Simulation summary

crystal & case & functional & remark & result \\
\hline
splitting of Ru(CO)5* into Ru(CO)4* and CO* on the (0001) face of ruthenium with preadsorbed hydrogen at 7.5 × 10¹⁴ cm⁻² & in-plane cell area 1.59 nm² & harmonic transition-state theory on RPBE//rev-vdW-DF2 & a ligand is bound by another atom than usual; it may split as it lands; may be too fast, as any rise to the separated fragments isn't counted & log10 k_f(200 °C) in s⁻¹ 11.6; log10 k_f(300 °C) in s⁻¹ 11.8; log10 k_f(400 °C) in s⁻¹ 11.9 \\
the reaction cyclo[CH(CH2CH3)CH2CH2CH2CH2]* → cyclo[C(CH2CH3)CH2CH2CH2CH2]* + H* on Co/Si-terminated CoSi2(110) & - & harmonic transition-state theory on rev-vdW-DF2 & this method missed its lab check on barriers & log10 k_f(200 °C) in s⁻¹ 0.2; log10 k_f(300 °C) in s⁻¹ 2.4; log10 k_f(400 °C) in s⁻¹ 3.9; 300 °C reverse rate constant per site at unit coverages, log10(k/s⁻¹) 5.8; log10 of the reactive sticking coefficient at 300 °C -9.0 \\
splitting of RhH(CO)4* into RhH(CO)3* and CO* on the (111) face of rhodium with preadsorbed oxygen at 7.9 × 10¹⁴ cm⁻² & in-plane cell area 1.01 nm² & harmonic transition-state theory on optB88-vdW//rev-vdW-DF2 & the same calculation in rev-vdW-DF2 missed its lab check on clean surfaces' barriers; a ligand is bound by another atom than usual; the layer rearranges into a higher form than its reference, and a lower one may exist; an adsorbed state may be short-lived; it may split as it lands; the search may have missed a lower arrangement of the layer; no saddle, and the path may rise further; may be too fast, as any rise to the separated fragments isn't counted & log10 k_f(200 °C) in s⁻¹ 12.3; log10 k_f(300 °C) in s⁻¹ 12.5; log10 k_f(400 °C) in s⁻¹ 12.7 \\
SiCl4* → SiCl3* + Cl* on Co/Si-terminated CoSi(100) with 0.6 iPr-dad per nm² & 1.56 nm² cell, iPr-dad: 1,4-diisopropyl-1,4-diazabutadiene & harmonic transition-state theory on RPBE//rev-vdW-DF2 & DFT didn't follow the whole path; may be too fast, as any rise to the separated fragments isn't counted; the reactant is unbound in this method, so this means little & log10 k_f(200 °C) in s⁻¹ 6.8; log10 k_f(300 °C) in s⁻¹ 7.8; log10 k_f(400 °C) in s⁻¹ 8.5 \\
SiBrN(CH3)2* → N(CH3)2* + SiBr* on the Si-terminated HfSi(210) surface (b < c < a) & - & harmonic transition-state theory on RPBE//rev-vdW-DF2 & - & log10 k_f(200 °C) in s⁻¹ 5.8; log10 k_f(300 °C) in s⁻¹ 7.2; log10 k_f(400 °C) in s⁻¹ 8.1; 300 °C reverse rate constant per site at unit coverages, log10(k/s⁻¹) 7.5 \\
the reaction Ir(EtCp)(cod)* + H* → Ir(cod)* + EtCpH* on Ir(211) precovered with 5.5 H per nm² & 1.82 nm² cell, EtCpH: 1-ethylcyclopentadiene, cod: 1,5-cyclooctadiene & harmonic transition-state theory on optB88-vdW//rev-vdW-DF2 & the same calculation in rev-vdW-DF2 missed its lab check on clean surfaces' barriers; an adsorbate's ring lies on the surface, and has nearly left its metal; the barrier may be far too high, as the path may not begin at the reactant's lowest pose; the barrier may be too low, as DFT didn't follow the whole path; only an estimate, as no saddle converged; may be too fast, as any rise to the separated fragments isn't counted & base-10 logarithm of the per-site forward rate constant in s⁻¹ at 200 °C and unit coverages -9.1; base-10 logarithm of the per-site forward rate constant in s⁻¹ at 300 °C and unit coverages -4.7; base-10 logarithm of the per-site forward rate constant in s⁻¹ at 400 °C and unit coverages -1.6 \\
reaction TiCpCl3* + Si* → TiCpCl2* + SiCl* on Si-terminated TiSi(210) (axes b < c < a) & - & harmonic transition-state theory on RPBE//rev-vdW-DF2 & the saddle is only one stage's, and another may be higher; DFT didn't follow the whole path & base-10 logarithm of the per-site forward rate constant in s⁻¹ at 200 °C and unit coverages 6.5; base-10 logarithm of the per-site forward rate constant in s⁻¹ at 300 °C and unit coverages 7.5; base-10 logarithm of the per-site forward rate constant in s⁻¹ at 400 °C and unit coverages 8.2; 300 °C reverse rate constant per site at unit coverages, log10(k/s⁻¹) 5.9 \\
reaction Ti(CH3)Cp2* → TiCp2* + CH3* on Si/Ti-terminated Ti5Si3(0001) & - & harmonic transition-state theory on RPBE//rev-vdW-DF2 & the program warned about an electronic state; an adsorbate's ring lies on the surface, and has nearly left its metal & log10 k_f(200 °C) in s⁻¹ 7.5; log10 k_f(300 °C) in s⁻¹ 8.6; log10 k_f(400 °C) in s⁻¹ 9.3 \\
reaction Ni(iPr-dad)2* → Ni(CH3CH(CH3)NCHCHNC(CH3)CH3)(iPr-dad)* + H* on Al/Ni-terminated NiAl(110) precovered with 21.9 Ni per nm² & 1.64 nm² cell, iPr-dad: 1,4-diisopropyl-1,4-diazabutadiene & harmonic transition-state theory on r²SCAN+rVV10//rev-vdW-DF2 & the same calculation in rev-vdW-DF2 missed its lab check on clean surfaces' barriers; may include the slab's own magnetism; may be too fast, as any rise to the separated fragments isn't counted & log10 k_f(200 °C) in s⁻¹ 7.6; log10 k_f(300 °C) in s⁻¹ 8.6; log10 k_f(400 °C) in s⁻¹ 9.3; log10 of the reactive sticking coefficient at 300 °C 0.0 \\
surface reaction MoOCl4* + Si* ⟶ MoOCl3* + SiCl* over Si-terminated tetragonal MoSi2(112) with 16.9 nm⁻² of preadsorbed Si & in-plane cell area 1.24 nm² & harmonic transition-state theory on RPBE//rev-vdW-DF2 & the surface itself rearranges; the layer rearranges into a lower form than its reference; the layer has a lower arrangement that the search missed; the barrier may be too high, as the path starts above the reactants' lowest state; the barrier may be too low, as DFT didn't follow the whole path; DFT didn't follow the whole path; may be too fast, as any rise to the separated fragments isn't counted & base-10 logarithm of the per-site forward rate constant in s⁻¹ at 200 °C and unit coverages 3.5; base-10 logarithm of the per-site forward rate constant in s⁻¹ at 300 °C and unit coverages 5.3; base-10 logarithm of the per-site forward rate constant in s⁻¹ at 400 °C and unit coverages 6.6 \\
the reaction AlH3(N(CH3)3)* → AlH3* + N(CH3)3* on Al-terminated θ-CuAl2(001) precovered with 2.2 hfac per nm² & 1.83 nm² cell, hfac: hexafluoroacetylacetonate & harmonic transition-state theory on r²SCAN+rVV10//rev-vdW-DF2 & the same calculation in rev-vdW-DF2 missed its lab check on clean surfaces' barriers; the surface itself rearranges; the layer rearranges into a lower form than its reference; the layer has a lower arrangement that the search missed; counts from the reactant's rearranged layer; the search may have missed a lower arrangement of the layer; no saddle, and the path may rise further; may be too fast, as any rise to the separated fragments isn't counted & log10 k_f(200 °C) in s⁻¹ 3.5; log10 k_f(300 °C) in s⁻¹ 5.5; log10 k_f(400 °C) in s⁻¹ 6.8 \\
splitting of surface-bound SiH3N(CH3)2 into surface-bound SiH2N(CH3)2 and H on the Ni/Si-terminated (111) face of NiSi already carrying 8.6 CO adsorbates per square nanometer & in-plane cell area 1.16 nm² & harmonic transition-state theory on r²SCAN+rVV10//rev-vdW-DF2 & the same calculation in rev-vdW-DF2 missed its lab check on clean surfaces' barriers; the surface itself rearranges; the barrier may be too high, as the path starts above the reactants' lowest state; the layer rearranges into a higher form than its reference, and a lower one may exist; may be too fast, as any rise to the separated fragments isn't counted & log10 k_f(200 °C) in s⁻¹ 1.9; log10 k_f(300 °C) in s⁻¹ 3.6; log10 k_f(400 °C) in s⁻¹ 4.8 \\
CH3CH(CH3)CH3(ads) → CH3C(CH3)CH3(ads) + H(ads) on RuAl(110) with mixed Al/Ru termination & - & harmonic transition-state theory on optB88-vdW//rev-vdW-DF2 & the same calculation in rev-vdW-DF2 missed its lab check on barriers & log10 k_f(200 °C) in s⁻¹ 3.3; log10 k_f(300 °C) in s⁻¹ 4.9; log10 k_f(400 °C) in s⁻¹ 6.0; 300 °C reverse rate constant per site at unit coverages, log10(k/s⁻¹) 8.2; log10 of the reactive sticking coefficient at 300 °C -5.1 \\
reaction Al(iPr-amd)I* → Al(iPr-amd)* + I* on Al/Cu-terminated η2-CuAl(001) (axes b < c < a) & iPr-amd: N,N'-diisopropylacetamidinate & harmonic transition-state theory on RPBE//rev-vdW-DF2 & - & log10 k_f(200 °C) in s⁻¹ 7.4; log10 k_f(300 °C) in s⁻¹ 8.4; log10 k_f(400 °C) in s⁻¹ 9.0; 300 °C reverse rate constant per site at unit coverages, log10(k/s⁻¹) 6.5 \\
the reaction HCOOH* → COOH* + H* on Mo(110) precovered with 5.3 I per nm² & 1.12 nm² cell & harmonic transition-state theory on r²SCAN+rVV10//rev-vdW-DF2 & the same calculation in rev-vdW-DF2 missed its lab check on clean surfaces' barriers; the barrier may be too high, as the path starts above the reactants' lowest state; the layer rearranges into a higher form than its reference, and a lower one may exist & log10 k_f(200 °C) in s⁻¹ 10.1; log10 k_f(300 °C) in s⁻¹ 10.7; log10 k_f(400 °C) in s⁻¹ 11.1; 300 °C reverse rate constant per site at unit coverages, log10(k/s⁻¹) 4.5 \\
H loss from N(CH3)2* to give CH3NCH2* and H* on the Al-terminated (110) facet of Al3Ti already carrying 11.4 C adatoms per nm² & in-plane cell area 1.4 nm² & harmonic transition-state theory on RPBE//rev-vdW-DF2 & the surface itself rearranges; an adsorbed state may be short-lived; the barrier may be too high, as the path starts above the reactants' lowest state; may include a further rebuilding of the surface & log10 k_f(200 °C) in s⁻¹ 2.2; log10 k_f(300 °C) in s⁻¹ 4.2; log10 k_f(400 °C) in s⁻¹ 5.6 \\